formula	space group	functional	result
barium gallium germanide (BaGa2Ge2)	Cmcm	DFT (r2SCAN)	average volume per atom 24 Å³ per atom
sodium cerium yttrium sulfide (Na2CeYS4)	P2/m	r2SCAN shifted to the HSE06 gap	direct absorption onset at α = 1 μm⁻¹ 2.92 eV; theoretical onset–gap separation (E_onset − E_gap) 0.13 eV; direct absorption onset at α = 10 μm⁻¹ 5.46 eV; 589 nm absorption coefficient due to k-conserving transitions 0.00 per μm; limiting efficiency of a 0.5-micrometre-thick solar cell based on the direct absorption spectrum 4.7 %
Pd2Au5Ga	Pbam	DFT (r2SCAN)	electric field gradient (EFG) V_zz at palladium nuclei 4.70 ×10²¹ V/m²; EFG asymmetry parameter η at the Pd site 0.88; absolute value of eQV_zz/h at the palladium nucleus 75.0 MHz; highest NQR transition frequency for Pd 20.2 MHz; electric field gradient (EFG) V_zz at gallium nuclei 7.37 ×10²¹ V/m²; EFG asymmetry parameter η at the Ga site 0.44
Ag2FeBr4	I-42m	hybrid DFT (HSE06)	theoretical direct gap E_g^dir 3.18 eV